We ran LDA on zirconium titanium arsenide (Zr<sub>3</sub>Ti<sub>4</sub>As<sub>4</sub>) (Immm) and found that its density of electronic states g(E) within roughly 0.4 eV on either side of the Fermi level is 0.708 states/eV per atom.

When δ-Al3Ni2 (P-3m1) is calculated with LDA, the density of electronic states g(E) within roughly 0.4 eV on either side of the Fermi level is 0.289 states/eV per atom.

When the Au<sub>Cu</sub> defect (site 2 of 2) in Mg-Cu-Zn compound MgCu<sub>2</sub>Zn<sub>10</sub> (P-1) (substituted fraction x = 1/4) is calculated with LDA, the density of electronic states g(E) within roughly 0.4 eV on either side of the Fermi level is 0.268 states/eV per atom.

When a neutral Ni vacancy in FeNiAu2 (P4mm) (32-atom cell) is calculated with r2SCAN, the density of electronic states g(E) within roughly 0.4 eV on either side of the Fermi level is 0.630 states/eV per atom, the spin polarization P close to the Fermi level is -58.72 %, the net magnetic moment of the simulation cell (spin only) is 29.52 Bohr magnetons and the maximum spin magnetic moment on a single atom is 3.150 Bohr magnetons.

We ran PBEsol on Si substituting for Al (6-fold site) in Ba3Mg2Al7 (R-3m) (1 in 28) and found that its density of electronic states g(E) within roughly 0.4 eV on either side of the Fermi level is 0.455 states/eV per atom.

When the Zn<sub>Ga</sub> defect (site 1 of 5) in Ba-Cu-Ga compound Ba<sub>2</sub>CuGa<sub>7</sub> (C222) (substituted fraction x = 1/21) is calculated with HSE06, the density of electronic states g(E) within roughly 0.4 eV on either side of the Fermi level is 0.319 states/eV per atom.

We ran r2SCAN+D3(BJ)-ATM on the neutral V<sub>O</sub> defect in Zr<sub>6</sub>N<sub>2</sub>O (Pnnm) (36-atom host supercell) and found that its density of electronic states g(E) within roughly 0.4 eV on either side of the Fermi level is 0.634 states/eV per atom.

When the neutral N<sub>i</sub> defect in Sc-Zr compound Sc<sub>3</sub>Zr (C2/m) (32-atom host supercell) is calculated with PBEsol, the density of electronic states g(E) within roughly 0.4 eV on either side of the Fermi level is 1.410 states/eV per atom.